Calculated properties

At the PET-OMat-S (machine-learned potential) level, monoclinic Y-Co-Rh-Pb compound Y₂Co₂RhPb [#12] shows a cell volume per atom of 18.5 Å^3/atom.
At the TM level, tetragonal Rb₂ZnGeS₄ [#121] shows a cell volume per atom of 24.3 Å^3/atom.